First-principles data

LiMoS2 [P-1], neutral Mo on the Li site (site 1 of 2), 32 atoms per supercell
functional: DFT (r2SCAN)
mean radial displacement of the defect's first coordination shell (positive outward): -0.054 Å
maximum atomic displacement in the host lattice: 0.076 Å

ScRhNi2B [P4/mmm], neutral B vacancy, 30 atoms per supercell
functional: DFT (r2SCAN)
mean radial displacement of the defect's first coordination shell (positive outward): -0.096 Å
maximum atomic displacement in the host lattice: 0.196 Å

In2Al2AsSb3 [Pm], neutral Sb vacancy (site 2 of 3), 32-atom cell
functional: DFT (r2SCAN)
mean radial displacement of the defect's first coordination shell (positive outward): -0.298 Å
maximum atomic displacement in the host lattice: 0.630 Å

MgRuAs [P4/nmm], neutral Mg vacancy, 24 atoms per supercell
functional: DFT (r2SCAN)
mean radial displacement of the defect's first coordination shell (positive outward): 0.006 Å
maximum atomic displacement in the host lattice: 0.132 Å

CaAu6Zn6 [P6/mmm], neutral Zn on the Au site (14-fold site), 39 atoms per supercell
functional: DFT (r2SCAN)
mean radial displacement of the defect's first coordination shell (positive outward): -0.014 Å
maximum atomic displacement in the host lattice: 0.053 Å

V8Co [I4/mmm], neutral Co-on-V antisite (next to 1 Co and 13 V), 27-atom cell
functional: DFT (r2SCAN)
mean radial displacement of the defect's first coordination shell (positive outward): -0.018 Å
maximum atomic displacement in the host lattice: 0.032 Å

ScCu8Sn3 [P3m1], neutral Cu vacancy (site 3 of 4), 36 atoms per supercell
functional: DFT (r2SCAN)
mean radial displacement of the defect's first coordination shell (positive outward): -0.036 Å
maximum atomic displacement in the host lattice: 0.129 Å

MgSnZn2O4 [Pmm2], neutral O vacancy (next to 1 Mg, 1 Sn and 2 Zn), 32 atoms per supercell
functional: r2SCAN+D3(BJ)
mean radial displacement of the defect's first coordination shell (positive outward): -0.154 Å
maximum atomic displacement in the host lattice: 0.340 Å

NbWS4 [R3m], neutral S vacancy (site 7 of 8), 36 atoms per supercell
functional: r2SCAN+D3(BJ)
mean radial displacement of the defect's first coordination shell (positive outward): -0.001 Å
maximum atomic displacement in the host lattice: 0.049 Å

NiAl12 [Im-3], neutral Ni vacancy, 52 atoms per supercell
functional: DFT (r2SCAN)
mean radial displacement of the defect's first coordination shell (positive outward): -0.015 Å
maximum atomic displacement in the host lattice: 0.015 Å

Ti6Ru7Al16 [Fm-3m], neutral Ti vacancy, 29 atoms per supercell
functional: DFT (r2SCAN)
mean radial displacement of the defect's first coordination shell (positive outward): -0.137 Å
maximum atomic displacement in the host lattice: 0.422 Å

Pd3TlH [Pm-3m], neutral H vacancy, 40-atom cell
functional: DFT (r2SCAN)
mean radial displacement of the defect's first coordination shell (positive outward): -0.009 Å
maximum atomic displacement in the host lattice: 0.022 Å

Fe3Pt2Ni7 [P4/mmm], neutral Pt-on-Ni antisite (next to 4 Fe, 4 Ni and 4 Pt), 48-atom cell
functional: DFT (r2SCAN)
mean radial displacement of the defect's first coordination shell (positive outward): 0.051 Å
maximum atomic displacement in the host lattice: 0.069 Å

Ge7S2SeTe4 [Cm], neutral S vacancy (site 1 of 2), 42 atoms per supercell
functional: DFT-PBEsol
mean radial displacement of the defect's first coordination shell (positive outward): -0.095 Å
maximum atomic displacement in the host lattice: 0.334 Å

Hf3Zr3VBi2 [P31m], neutral Zr vacancy, 27 atoms per supercell
functional: DFT (r2SCAN)
mean radial displacement of the defect's first coordination shell (positive outward): -0.030 Å
maximum atomic displacement in the host lattice: 0.279 Å

HfTa5W6 [C2/m], neutral W vacancy (14-fold site), 24 atoms per supercell
functional: DFT (r2SCAN)
mean radial displacement of the defect's first coordination shell (positive outward): -0.018 Å
maximum atomic displacement in the host lattice: 0.144 Å

V5Al2C3 [R-3m], neutral Al vacancy, 40 atoms per supercell
functional: DFT (r2SCAN)
mean radial displacement of the defect's first coordination shell (positive outward): -0.006 Å
maximum atomic displacement in the host lattice: 0.072 Å

WRhPt14 [P4/mmm], neutral Pt vacancy (site 1 of 5), 32 atoms per supercell
functional: DFT (r2SCAN)
mean radial displacement of the defect's first coordination shell (positive outward): -0.054 Å
maximum atomic displacement in the host lattice: 0.057 Å

Ni6BSi2 [P31m], neutral B-on-Si antisite, 27-atom cell
functional: DFT (r2SCAN)
mean radial displacement of the defect's first coordination shell (positive outward): -0.132 Å
maximum atomic displacement in the host lattice: 0.297 Å

BaPdGe2 [R-3m], neutral Pd vacancy, 52 atoms per supercell
functional: DFT (r2SCAN)
mean radial displacement of the defect's first coordination shell (positive outward): -0.139 Å
maximum atomic displacement in the host lattice: 0.140 Å

Mg4RhPd2Ag [R-3m], neutral Pd vacancy, 32 atoms per supercell
functional: DFT (r2SCAN)
mean radial displacement of the defect's first coordination shell (positive outward): 0.000 Å
maximum atomic displacement in the host lattice: 0.094 Å

Mn2Ni5Ge [Pbam], neutral Ni vacancy (site 2 of 3), 32-atom cell
functional: DFT-PBEsol
mean radial displacement of the defect's first coordination shell (positive outward): -0.026 Å
maximum atomic displacement in the host lattice: 0.150 Å

K4RuN6O12 [R-3], neutral K vacancy (site 2 of 2), 46 atoms per supercell
functional: DFT (r2SCAN)
mean radial displacement of the defect's first coordination shell (positive outward): 0.165 Å
maximum atomic displacement in the host lattice: 0.286 Å

ordered InP0.5Sb0.5 [Pm], neutral In vacancy (site 5 of 6), 24 atoms per supercell
functional: DFT (r2SCAN)
mean radial displacement of the defect's first coordination shell (positive outward): -0.656 Å
maximum atomic displacement in the host lattice: 2.375 Å